With HSE06, we obtain for LiNa11Nb4O17 (space group No. 8) a net magnetization of 0.00 μB/atom.
Calculations on LiN2Re (space group No. 194) with r²SCAN yield a calculated density of 10.04 g/cc, an energy relative to competing phases of -237 meV atom⁻¹ and a cohesive energy E_c of 5.34 eV/atom.
Calculations on BiGe7O15F (space group P1) (no spin) with HSE06 yield a calculated E_g of 4.84 eV.
With a search for surface states (r2SCAN), we obtain for CdSiP2 (cadmium silicon phosphide) (space group No. 33) (remark: may differ on a face or cut of like energy) a calculated in-gap extent of unoccupied surface states below the bulk CBM of 0.27 eV, a calculated intrusion of filled surface bands into the bulk gap of 0.00 eV and a calculated combined extension of occupied and unoccupied surface states into the gap of 0.27 eV.
With r²SCAN, we obtain for a (4-3-11)-oriented BBe12C7 surface (space group No. 148) an E_vac − E_VBM of 3.45 eV.
Calculations on Na4GaVN4 (space group C2) with r²SCAN yield a ΔH_f of -0.54 eV/atom.
With r2SCAN+rVV10, we obtain for I4Nb2Se3Te (space group No. 2) a cell volume per atom of 30.9 Å³ per atom.
Calculations on LaSbTeZn (space group No. 164) with r2SCAN+rVV10 yield a ΔH_f of -0.95 eV/atom.
Calculations on InIrNi6 (space group No. 225) with r²SCAN yield a cell volume per atom of 12.0 Å³ per atom.
With r²SCAN, we obtain for In2Ni4O12RhRu (space group No. 146) a cell volume per atom of 10.5 Å³ per atom.
With r²SCAN, we obtain for LaN3Zn3 (space group No. 194) a B_0 of 138 GPa.
With r²SCAN, we obtain for Nb6O21Sr7 (space group No. 148) a ΔH_f of -3.18 eV/atom.
With r²SCAN, we obtain for HfSn4O10 (space group Pmma) a G of 100 GPa and a Young's modulus (Y) of 259 GPa.
With r2SCAN+rVV10, we obtain for Cs4NbS3Sb (space group No. 160) a G of 6 GPa and a Young's modulus (Y) of 16 GPa.
With r2SCAN+U, we obtain for Ni3O7Zn (space group No. 148) a G of 50 GPa and a Young's modulus (Y) of 131 GPa.
With r²SCAN, we obtain for Co4Cu3IrNi4 (space group No. 164) a cell volume per atom of 11.2 Å³ per atom.